First-principles data

| Formula | Space group | Method | Remark | Energy of mixing from ScIBr and LaIBr in the P21/m structure [meV/atom] |
|---|---|---|---|---|
| LaSc₃I₄Br₄ | Cm | vdW-DF-C09 | doubtful: the cell and its end members may not have kept one structure | 25.38 |